Calculated properties

| Formula | Symmetry | Theory | Average volume per atom [Å^3/atom] |
|---|---|---|---|
| rhombohedral CsClF2 | R-3m | PBEsol | 29 |
| tetragonal ZnFe7N2 | I4/mmm | PBEsol | 11 |